cubic CaF2(110) on top of orthorhombic GdGaO3(100), fit 2
functional: r²SCAN+rVV10 with HSE06 band edges
remark: 4f levels left out
VBM of CaF2 relative to GdGaO3: -1.63 eV
CBM of CaF2 relative to GdGaO3: 2.04 eV

orthorhombic Ge2ON2(110) with a tetragonal Ta2Ni(110) overlayer
functional: r²SCAN+rVV10
remark: this method failed a lab check: work of separation
work of separation W_sep: 3.68 J/m²

LaPt3 [Pm-3m, cubic]
functional: r²SCAN
bulk elastic modulus: 156 GPa

trigonal MgCl2(0001) with a hexagonal HfB2(0001) overlayer
functional: r²SCAN+rVV10
remark: this method failed a lab check: work of separation
work of separation W_sep: 0.282 J/m²

rhombohedral Ba3V2O8(0001) with a hexagonal MoSe2(0001) overlayer
functional: r²SCAN+rVV10
work of separation W_sep: 0.331 J/m²
minimum distance across the interface d_min: 3.58 angstrom
interface dipole barrier: 0.447 eV

cubic NaF(100) on top of cubic BaZrO3(100)
functional: r²SCAN+rVV10 with HSE06 band edges
VBM of NaF relative to BaZrO3: -2.84 eV
CBM of NaF relative to BaZrO3: 1.32 eV

orthorhombic RuGa2(001) on top of trigonal La2O2S(0001)
functional: r²SCAN+rVV10 with HSE06 band edges
VBM of RuGa2 relative to La2O2S: 2.81 eV
CBM of RuGa2 relative to La2O2S: -0.686 eV

Hf5ZnB8 [R-3m]
functional: r²SCAN
rigidity modulus: 166 GPa
modulus of elasticity in tension: 392 GPa